Ga1 Ge2 In2 Sc1 Te6 (C2, No. 5) was studied in TM (remark: doubtful: it includes the strain energy of another functional's geometry), where its formation energy per atom equals -0.35 eV atom⁻¹.